Compound	Symmetry	Theory	Remark	Theoretical band gap [eV]
Br6Cs2KY	P21/c, No. 14	r2SCAN+rVV10	-	4.95
LiNbO3-type manganese titanate	-	hybrid DFT (HSE06)	-	3.15
DyGe2Pt	Immm, No. 71	DFT (r2SCAN)	4f levels left out	0.00
Co2Sn2Th	P4/nmm, No. 129	DFT (r2SCAN)	-	0.00